## tetragonal LiBO2
HSE06 results
net magnetic moment μ: 0.00 μB per atom

## Ca3NdO4 (Pm-3m)
r²SCAN results
modulus of rigidity (G): 82 GPa
Young's modulus: 202 GPa